{"compound": "tetragonal Y3NbRu4", "space_group": "P4/mmm", "method": "r2SCAN", "plasma frequency [eV]": 5.00, "vF,rms [×10⁵ m/s]": 7.09, "ρ0λ product [×10⁻¹⁶ Ω m²]": 14.3, "min. plasma freq. [eV]": 3.98, "ωp,max [eV]": 5.43, "ρλ product along the best axis [×10⁻¹⁶ Ω m²]": 12.1}
{"compound": "triclinic C18H24CuN6O10", "space_group": "P-1", "method": "r2SCAN+rVV10", "N 2p PDOS per atom integrated over occupied states": 3.2, "band center ε_2p − E_VBM of occupied N states [eV]": -5.33, "H 1s PDOS per atom integrated over occupied states": 0.5, "band center ε_1s − E_VBM of occupied H states [eV]": -6.84, "Cu 3d PDOS per atom integrated over occupied states": 9.2, "band center ε_3d − E_VBM of occupied Cu states [eV]": -2.13}
{"compound": "orthorhombic Ti2VO6", "space_group": "Pnnm", "method": "r2SCAN+U shifted to the HSE06 gap", "static refractive index n(0)": 2.32, "electronic dielectric constant": 5.37, "real part of the complex refractive index at 589 nm": 2.41, "Δn (long-wavelength limit)": 0.186, "birefringence Δn at 589 nm": 0.208, "νd": 18}
{"compound": "Zr2Co15Ni2", "space_group": "R-3m", "method": "r2SCAN", "minimum Co–Co interatomic distance [Å]": 2.35, "minimum Ni–Ni interatomic distance [Å]": 2.39, "Zr–Ni nearest-neighbor distance [Å]": 2.82}
{"compound": "rhombohedral Tl2MnGeBr6", "space_group": "R-3", "method": "r2SCAN+U+rVV10 shifted to the HSE06 gap", "no(589 nm)": 2.41, "refractive index nc at 589 nm": 2.35}
{"compound": "monoclinic C10H16Cl6", "space_group": "C2/c", "method": "r2SCAN+rVV10", "mean atoms-in-molecules (AIM) charge on C [e]": 0.08, "mean atoms-in-molecules (AIM) charge on H [e]": 0.07, "mean atoms-in-molecules (AIM) charge on Cl [e]": -0.31}
{"compound": "HfTiAu4", "space_group": "P4/mmm", "method": "r2SCAN", "average Bader volume of Hf [Å^3]": 12.8, "average Bader volume of Ti [Å^3]": 10.4, "average Bader volume of Au [Å^3]": 20.7}
{"compound": "monoclinic Sr3Al2Ge4", "space_group": "C2/m", "method": "r2SCAN", "ε1 at 633 nm": 3.4, "imaginary part of the dielectric function at 633 nm": 11}
{"compound": "monoclinic Rb2KUF6", "space_group": "P21/c", "method": "r2SCAN+U", "electron DOS mass mde [m_0]": 0.34, "Nc at room temperature [per cm³]": 4.9e+18, "ΔE to next CB (same spin) [eV]": 1.64, "opposite-spin CB edge relative to the overall CB minimum [eV]": 0.11, "density-of-states mass md* for holes [m_0]": 45, "300 K effective density of valence-band states NV [per cm³]": 7.5e+21}
{"compound": "monoclinic Na3NiSc2O6", "space_group": "C2/m", "method": "r2SCAN+U", "net magnetic moment μ [μB/atom]": 0.00}
{"compound": "monoclinic ThU4O10", "space_group": "C2", "method": "r2SCAN+U", "net magnetic moment μ [μB/atom]": 0.53}
{"compound": "orthorhombic LuCo3P2", "space_group": "Pmmn", "method": "r2SCAN", "Lu 5d partial density of states at the Fermi level per eV per Lu atom": 0.47, "Lu 4f partial density of states at the Fermi level per eV per Lu atom": 0.005, "Co 3d partial density of states at the Fermi level per eV per Co atom": 0.54, "P 3p partial density of states at the Fermi level per eV per P atom": 0.17}